Calculated properties

[HSE06] elemental silicon-I, zinc substitutional, charge 0, spin 1, about C3v symmetry, nucleus: Zn with 4 Si at 2.34 to 2.45 Å, part of the defect and with the most spin (remark: the ground state is unsure; sensitive to the k-mesh): spin density integrated over the atom's Voronoi cell = 0.248 electrons, s contribution to the site's PAW-sphere spin magnetisation = -0.005 electrons, integrated p spin density inside the atomic PAW sphere = 0.117 electrons, atomic d spin population ρ_d (PAW sphere) = 0.017 electrons
[r2SCAN on HSE06 geometries] alpha-quartz silicon(IV) oxide, phosphorus-boron pair (P_Si–B_Si), charge +1, spin 1/2, about C1 symmetry, nucleus: Si with 4 O at 1.59 to 1.67 Å, 1.67 Å from the atom with the most spin: spin density integrated over the atom's Voronoi cell = -0.006 electrons
[r2SCAN on HSE06 geometries] hafnium(IV) oxide in Pca21, hafnium vacancy, charge -1, spin 1/2, about C1 symmetry, nucleus: Hf with 7 O at 2.06 to 2.39 Å, 3.23 Å from the atom with the most spin (remark: the state is in doubt; the electron may be partly the host's own): spin density integrated over the atom's Voronoi cell = -0.003 electrons
[r2SCAN on HSE06 geometries] 4H-carborundum in P63mc, silicon vacancy, 4H polytype, charge -3, spin 1/2, on the quasi-cubic site of Si, about Cs symmetry, nucleus: C with 3 Si at 1.78 to 1.79 Å, 3.39 Å from the atom with the most spin: spin density integrated over the atom's Voronoi cell = 0.015 electrons
[HSE06] Si2N2O in Cmc21, Zn on Si's site, charge 0, spin 1, about C1 symmetry, nucleus: Si with 1 O at 1.61 Å and 3 N at 1.71 to 1.73 Å, 1.73 Å from the atom with the most spin: spin density integrated over the atom's Voronoi cell = -0.002 electrons, s contribution to the site's PAW-sphere spin magnetisation = -0.004 electrons, integrated p spin density inside the atomic PAW sphere = -0.008 electrons, atomic d spin population ρ_d (PAW sphere) = 0.003 electrons
[HSE06] monoclinic gallium sesquioxide, nickel incorporated on the gallium sublattice, charge 0, spin 1/2, on the Ga site with 6 O at a mean 2.00 Å, about C1 symmetry, nucleus: Ni with 6 O at 1.89 to 2.12 Å, part of the defect and with the most spin: spin density integrated over the atom's Voronoi cell = 0.901 electrons, s contribution to the site's PAW-sphere spin magnetisation = 0.004 electrons, integrated p spin density inside the atomic PAW sphere = 0.001 electrons, atomic d spin population ρ_d (PAW sphere) = 0.888 electrons
[DD-PBE0 on HSE06 geometries] wurtzite ZnO in P63mc, vacancy of Zn, charge +1, spin 3/2, about C3v symmetry, nucleus: Zn with 4 O at 1.96 to 1.98 Å, 4.84 Å from the atom with the most spin, mean of 6 alike: spin density integrated over the atom's Voronoi cell = 0.001 electrons
[HSE06] beta-trisilicon tetranitride, interstitial iron atom, charge +2, spin 2, about Ci symmetry, nucleus: Si with 4 N at 1.70 to 1.77 Å, 2.83 Å from the atom with the most spin, mean of 2 alike, the lower in isotropic coupling's size of 2 such: spin density integrated over the atom's Voronoi cell = -0.002 electrons, integrated p spin density inside the atomic PAW sphere = -0.001 electrons